{"compound": "Pbcn HfO2 (100) slab in vacuum (4 cation layers)", "system": "indices based on a 4.9 × 5.7 × 5.2 Å unit cell, bare surfaces", "method": "r2SCAN+rVV10", "remark": "not checked against measurements", "average bond length of 2-fold coordinated surface O [Å]": 1.96, "mean net Bader charge of surface O coordinated to 2 metal atoms [e]": -1.22, "average bond length of 3-fold coordinated surface O [Å]": 2.07, "mean net Bader charge of surface O coordinated to 3 metal atoms [e]": -1.30}
{"compound": "As substituting for one Nb atom at a depth of 2.2 Å in Nb(110)", "method": "rev-vdW-DF2", "As height above the topmost atoms of the clean surface [Å]": -2.41, "off-site displacement of As [Å]": 0.17, "nearest-neighbor As–Nb distance [Å]": 2.77, "net Bader charge of As [e]": -1.03, "max. host atom displacement [Å]": 0.08}
{"compound": "protolytic elimination of HCl from GeCl4 + CH3OH to form GeCl3OCH3 in the gas phase", "method": "ωB97X-D3(BJ)", "singlet TS entropy relative to isolated reactants (T = 298 K, p = 1 bar) [J/(mol K)]": -152.6, "ΔZPE‡ (singlet, relative to separated reactants) [kJ/mol]": -3.9}
{"compound": "beta-trisilicon tetranitride", "system": "gallium dopant on a silicon site, charge 0, spin 1/2, about Cs symmetry, nucleus: Si with 4 N at 1.72 to 1.77 Å, 1.77 Å from the atom with the most spin, mean of 2 alike", "method": "PBEsol on HSE06 geometries", "N↑ − N↓ in the atom's Voronoi cell [electrons]": 0.002}
{"compound": "amorphous InGaZnO4 of low density (5.53 g/cm³)", "system": "Ga atom (bonded to 4 O; 3.88 Å from the defect) at an O vacancy holding two H (charge 0; as two H on metals; the missing O was bonded to 1 In, 1 Ga and 1 Zn; nearest metals Zn at 2.6 Å, In at 2.6 Å, Ga at 2.7 Å, Zn at 2.9 Å and Zn at 3.2 Å)", "method": "HSE06 on r2SCAN geometries", "remark": "such values missed their lab check; a learned potential made the glass; the sign means little, as η is near 1", "gallium-71 quadrupolar coupling C_Q [MHz]": -17.7}
{"compound": "uncovered (111) face of iridium", "system": "C atom (bonded to H and 2 O) of intact adsorbed HCOOH, at a coverage of 0.98/nm²", "method": "r2SCAN on r2SCAN+rVV10 geometries", "net Bader charge of the carbon atom in the ground state [e]": 1.62, "atoms-in-molecules (AIM) charge on C with the core vacancy present and its charge counted [e]": 0.39, "ΔN_Bader of the adsorbate (core-hole state minus ground state, overestimates charge transfer)": 0.89}
{"compound": "the aqueous cleavage of the Si-O bond of SiF3-OSi(NH2)3 (a cluster model of silicon oxynitride) by HF", "system": "3 further explicit waters, etchant at 1 mol/L, associative path", "method": "r2SCAN-D4/SMD//B3LYP-D4", "remark": "this method missed its lab check", "ΔG(isolated reactants → H-transfer TS4) at 25 °C [kJ/mol]": -22.9, "ΔG(INT4) vs. separated reactants (adduct, 25 °C) [kJ/mol]": -24.6, "relative free energy ΔG of the Si–O bond-breaking transition state TS5 at 25 °C (separated reactants taken as zero) [kJ/mol]": -21.5, "free energy of the product complex with respect to the isolated reactants at 25 °C [kJ/mol]": -42.5}
{"compound": "polar orthorhombic Pca21 phase of HfO2 in which yttrium replaces 6.25% of the cations, filling consecutive cation planes normal to c one at a time, and 1.56% of the oxygen atoms are removed for charge balance", "system": "Hf30Y2O63 cell at its equilibrium lattice parameters", "method": "DFT-LDA", "direction-averaged clamped-strain static permittivity": 21.4, "static dielectric constant along the long a axis at fixed strain": 19.2, "ε22^S (static)": 22.9, "static k value along the polar c axis at fixed strain": 22.1}
{"compound": "clean (0001) facet of Ru", "system": "bis(ethylcyclopentadienyl)ruthenium adsorbed on a full inhibitor layer of hexafluoroacetylacetone (enol) (bound by Hhfac → C5HO2F6* + ½ H2; 2.5 per nm²), slab cell with a surface area of 1.57 nm²", "method": "optB88-vdW//r2SCAN+rVV10", "remark": "not checked against measurements", "molecular adsorption energy (negative if bound) [eV]": -0.92}
{"compound": "the reaction AlHBr2* → AlHBr* + Br* on W(110)", "method": "optB88-vdW//rev-vdW-DF2", "remark": "this method puts whole depositions too far uphill", "reaction energy with each species adsorbed separately [eV]": -0.57}
{"compound": "the gas-phase dissociation Ir(OH)2⁺ → Ir(OH) + OH⁺", "method": "ωB97M-V//ωB97X-D3(BJ)", "remark": "not checked against measurements", "0 K dissociation energy [eV]": 8.26}
{"compound": "gaseous CoFCl", "system": "name: chlorofluorocobalt", "method": "ωB97X-D3(BJ)", "Co–F distance [Å]": 1.746, "Co–Cl distance [Å]": 2.114, "Cl–Co–F angle [°]": 180}
{"compound": "tetragonal (P42/nmc) HfO2:V,N with V at a cation-site fraction of 6.25% and N at an anion-site fraction of 3.12%", "system": "σ = 0, single SQS configuration, Hf30V2O62N2", "method": "HSE06 hybrid DFT", "remark": "not checked against measurements; the tetragonal cell is distorted, and is tetragonal only on average", "computed band gap (counting any defect levels) [eV]": 4.23}
{"compound": "bare wz-ZnO(10-10)", "system": "reaction Zn* + CH3SH(g) → Zn(SCH3)* + H* (on O) at a top Zn atom (originally bonded to 3 O), A = 1.34 nm² per surface cell", "method": "HSE06-D3(BJ)//r2SCAN+rVV10", "remark": "not checked against measurements", "reaction energy for uptake of the ligand [eV]": -2.09}
{"compound": "transition state of the gas-phase oxidative addition Ru(dmbd)(CO)2 + HCl → RuH(dmbd)Cl(CO)2", "system": "singlet path, step 2 of 2; dmbd: 2,3-dimethylbutadiene", "method": "ωB97X-D3(BJ)", "Cl–H distance (bond broken in the reaction) [Å]": 1.62, "Mayer bond order of the Cl–H bond broken in the reaction": 0.39, "Ru–Cl distance (bond formed in the reaction) [Å]": 2.50, "Mayer bond order of the Ru–Cl bond formed in the reaction": 0.59, "Ru–H distance (bond formed in the reaction) [Å]": 1.66, "Mayer bond order of the Ru–H bond formed in the reaction": 0.49}
{"compound": "Ga-Ta co-doped m-ZrO2 (P21/c), 3.12 cat% Ga and 3.12 cat% Ta", "system": "σ = 0, single SQS configuration, Zr30GaTaO64", "method": "HSE06 on r2SCAN+rVV10 geometries", "remark": "not checked against measurements", "offset of the highest occupied level from that of the polar Pca2_1 phase, aligned at the anions [eV]": 0.00, "conduction band minimum relative to that of the polar Pca21 phase (aligned at the anions) [eV]": -0.13}